DFT results

crystal & space group & system & theory & lowest ω_opt(Γ) (< 0 if imaginary) [1/cm] \\
\hline
GeSi2N4 & #74 & (001) biaxial strain, ε = -0.8% & GGA-PBE & 165.7 \\